Computed values

Task: estimate the DFT-r2SCAN result for MgSnN2 in I-42d.
Answer: ΔHf -0.48 eV/atom

Task: estimate the DFT-r2SCAN result for Mo₂Mn₆C₃ in P3̄m1.
Answer: mean atomic volume 12.4 Å^3/atom

Q: What does DFT-r2SCAN give for Cr₄MnAl₂ in I4/mmm?
A: The mean atomic volume is 13.5 Å^3/atom.

Task: estimate the DFT-r2SCAN result for the (201) Na₇VO₆ surface in P2₁3 (remark: perhaps lowered by a distortion).
Answer: surface energy 0.61 J m⁻²